| formula | symmetry | system | functional | remark | E(pair) − E(isolated defects) [eV] |
|---|---|---|---|---|---|
| monoclinic Tl2Cd4Ag2S7Cl | Cm, monoclinic | dopants close together | r2SCAN | doubtful | -0.806 |
| triclinic In5Cu10B5As2S18 | P1, triclinic | long dopant–dopant distance | r2SCAN+rVV10 | - | 0.027 |
| hexagonal intermetallic Hf6NiPd5Ga6 | P-6, hexagonal | dopants close together | PET-OMat-S (machine-learned potential) | - | -0.067 |
| trigonal W9Nb3S16Cl2Te6 | P3, trigonal | dopants close together | HSE06+D3(BJ) | doubtful: it includes the strain energy of another functional's geometry | 1.105 |
| rhombohedral Ta8CuN9 (tantalum copper nitride) | R3m, rhombohedral | long dopant–dopant distance | HISS | doubtful: it includes the strain energy of another functional's geometry | 0.019 |
| Mg2Cd4Zn2PTe7 | Cm | far pair | vdW-DF2 | doubtful: it includes the strain energy of another functional's geometry | -0.006 |
| GaPb5STe5 | P1 | close pair | vdW-DF2 | doubtful: it includes the strain energy of another functional's geometry | -0.287 |
| Ti6O11Cl | Cm | far pair | PBEsol+U | doubtful: it includes the strain energy of another functional's geometry | 1.227 |
| trigonal SnPd7Te8 (tin palladium telluride) | P3m1, trigonal | dopants close together | HSE06 | doubtful: it includes the strain energy of another functional's geometry | -0.197 |
| hexagonal W4SiSe7 | P-6m2, hexagonal | dopants close together | HSE06 | doubtful: it includes the strain energy of another functional's geometry | -0.748 |
| Ba9LaAu4Bi2 | P1 | close pair | HSE06 | doubtful: it includes the strain energy of another functional's geometry | -0.404 |
| W3AgRh8 | P1 | far pair | rev-vdW-DF2 | doubtful: it includes the strain energy of another functional's geometry | 0.031 |
| Mg11ScB4N12 | Cm | far pair | LDA | doubtful: it includes the strain energy of another functional's geometry | -0.064 |
| monoclinic Na7PbLi8S8 (sodium lead lithium sulfide) | Cm, monoclinic | long dopant–dopant distance | r2SCAN | - | -0.111 |
| monoclinic ordered Ta0.25Nb1.75C | Cm, monoclinic | dopants close together | HSE06 | doubtful: it includes the strain energy of another functional's geometry | -0.077 |
| orthorhombic Be2Cd5GaSe8 (beryllium cadmium gallium selenide) | I222, orthorhombic | long dopant–dopant distance | HSE06 | doubtful: it includes the strain energy of another functional's geometry | -0.603 |